the gas-phase ligand exchange Al(CH3)2Cl + SiCl4 → Al(CH3)Cl2 + SiCl3CH3 | ωB97X-D3(BJ) | Al-Cl distance (new bond in the first product) 2.09 Å | Al-Cl Mayer bond order (new bond in the first product) 1.21 | Hirshfeld charge on the Al in the first product 0.56 e | Si-C distance (new bond in the second product) 1.84 Å | Si-C Mayer bond order (new bond in the second product) 1.18 | Hirshfeld charge on the Si in the second product 0.36 e
gaseous AlCl3(NCMe), name: (acetonitrile)trichloroaluminium | ωB97X-D3(BJ) | Al-Cl distance (center to ligand) 2.105 Å | Al-N distance 1.982 Å | Cl-Al-Cl angle 116 degrees | Cl-Al-N angle 101 degrees